Crystal  Symmetry  Functional  Remark  Energy of mixing from BN and BP in the Fmm2 structure [meV/atom]
B2PN  Amm2, orthorhombic  RPA@r2SCAN  doubtful: the cell and its end members may not have kept one structure  421.7